Simulation summary

| Crystal | System | Method | Remark | one third of the trace of the optical dielectric tensor |
|---|---|---|---|---|
| polar orthorhombic (Pca21) ZrO₂ with Fe on 12.5% of the cation sites and compensating vacancies on 3.12% of the O sites | fully relaxed, single Zr₂₈Fe₄O₆₂ SQS | r2SCAN+rVV10 | not checked against measurements | 5.17 |
| Gd-doped tetragonal (P42/nmc) ZrO₂ with Gd on 6.25% of cation sites and compensating vacancies on 1.56% of O sites | in-plane lattice fixed to the polar phase's (111) plane at 0% biaxial strain, most stable orientation of this phase, one Zr₃₀Gd₂O₆₃ special quasirandom structure | r2SCAN+rVV10 | not checked against measurements | 5.04 |
| Be-doped tetragonal (P42/nmc) HfO₂ with Be on 3.12% of cation sites and compensating vacancies on 1.56% of O sites | in-plane lattice fixed to the polar phase's (111) plane at +2% biaxial strain, most stable orientation of this phase, one Hf₃₁BeO₆₃ special quasirandom structure | PBEsol | not checked against measurements; the tetragonal cell is distorted, and is tetragonal only on average | 5.03 |
| Al-doped tetragonal (P42/nmc) Hf₀.₅Zr₀.₅O₂ with Al on 12.5% of cation sites and compensating vacancies on 3.12% of O sites | in-plane lattice fixed to the polar phase's (111) plane at -2% biaxial strain, most stable orientation of this phase, one Hf₁₄Zr₁₄Al₄O₆₂ special quasirandom structure | r2SCAN+rVV10 | not checked against measurements; the tetragonal cell is distorted, and is tetragonal only on average | 4.68 |